When CdAl4AsP3S in No. 6 is calculated with r²SCAN, the mean distance from P to its 4 nearest neighbours is 2.390 Å and the mean distance from As to its 4 nearest neighbours is 2.450 Å.